Simulation summary

r2SCAN+rVV10 predicts that a near-interface N-Ga3 dangling bond for Al2SiO5 on GaN(0001) (1.1 Å into the GaN from interface 2, the N face, (000-1), of GaN against Al2SiO5, total charge 0, reaction: among the atoms of N• + H2, a step that breaks N-H and forms N-H) (remark: one path at one site in one model; a more direct path may be much lower; not checked against measurements) has a relative energy of the transition state (zero: separated neutral dangling bond and H2 gas molecule) of 0.72 eV. RPBE predicts that an N dangling bond (backed by two Si) near the interface of Si3N4 on the polar faces of GaN (1.8 Å into the amorphous Si3N4 from interface 2, the N face, (000-1), of GaN against Si3N4, total charge 0, reaction: among the atoms of N• + H2, a step that breaks N-H and N-H and forms N-H) (remark: one path at one site in one model; a more direct path may be much lower; more than one step, with one saddle converged; not checked against measurements) has a relative energy of the transition state (zero: separated neutral dangling bond and H2 gas molecule) of 0.44 eV. HISS gives a Ga DB backed by three N atoms near the GaN(1-100)/SiO2 interface (0.7 Å into the GaN from interface 1, total charge 0, reaction: Ga• + H2 → Ga-H + H) (remark: one path at one site in one model; a doubtful saddle; no saddle lies above both ends; not checked against measurements) a relative energy of the transition state (zero: separated neutral dangling bond and H2 gas molecule) of 1.32 eV. HISS gives an N dangling bond (backed by two Si) near the interface of Si3N4 on the polar faces of Al0.25Ga0.75N (3.3 Å into the amorphous Si3N4 from interface 2, the N face, (000-1), of Al0.25Ga0.75N against Si3N4, total charge 0, reaction: N• + H2 → N-H + H) (remark: one path at one site in one model; the released atom ends up bonded, not free; an end point may not be fully relaxed; more than one step, with one saddle converged; not checked against measurements) a relative energy of the transition state (zero: separated neutral dangling bond and H2 gas molecule) of 1.09 eV.